Calculated properties

- LaYSn₆ [Fm3̄m]: isotropic Eliashberg theory in r²SCAN isotropic Eliashberg T_c 5.9 K
- Na₂AuPb [F4̄3m]: isotropic Eliashberg theory in PBEsol isotropic Eliashberg T_c 0.3 K
- LaMg₂Al [F4̄3m]: isotropic Eliashberg theory in PBEsol isotropic Eliashberg T_c 0.0 K
- Hf₂CN [R3̄m]: isotropic Eliashberg theory in r²SCAN isotropic Eliashberg T_c 1.4 K
- CrB-type YGe [Cmcm]: isotropic Eliashberg theory in PBEsol isotropic Eliashberg T_c 0.0 K
- YCoBN [P4/nmm]: isotropic Eliashberg theory in PBEsol isotropic Eliashberg T_c 0.0 K
- Zr3NbN4 [Pm-3m]: isotropic Eliashberg theory in PBEsol isotropic Eliashberg T_c 17.7 K
- Ra₂Pt [Fd3̄m]: isotropic Eliashberg theory in PBEsol isotropic Eliashberg T_c 0.0 K
- spinel CuRh₂S₄: isotropic Eliashberg theory in r²SCAN isotropic Eliashberg T_c 3.1 K [observed: superconducting temperature = 4.8 K]
- ordered Hg₀.₅Cd₀.₅ [P4/mmm]: isotropic Eliashberg theory in PBEsol isotropic Eliashberg T_c 2.3 K [observed: Hg0.5Cd0.5 (tetragonal, I4/mmm): superconducting temperature = 2.15 K]
- YNb₄TcRu₄ [P4/m]: isotropic Eliashberg theory in r²SCAN isotropic Eliashberg T_c 5.4 K
- Ti₂CS [P6₃/mmc]: isotropic Eliashberg theory in PBEsol isotropic Eliashberg T_c 0.0 K